Simulation summary

r2SCAN+rVV10 predicts that a surface Ru atom (bonded to 9 Ru, and to C of the adsorbate; 0.1 Å above the adsorbate-free surface's top heavy atom; one of 2 alike) beside intact adsorbed W(CO)6 on Ru(0001) (clean surface) (adsorbed at a surface density of 0.99 × 10¹⁴ per cm²) (remark: at best metastable, as a reacted form is lower) has a minimum Ru–Ru bond length of 2.68 Å, an upper end of the Ru–Ru bond-length range of 2.76 Å and a surface–adsorbate Ru–C bond length of 2.01 Å.